crystal, space group, theory, result
SrCa2Zn2Si2, R-3m, r²SCAN+rVV10, interband ε2 (3 eV) 8.7; interband ε2 (5 eV) 6.3
SrMg5Cu2, Immm, r2SCAN, colour CIELAB (L*) 89; colour CIELAB (a*) 0.00; colour CIELAB (b*) 2; colour CIELAB (C*) 2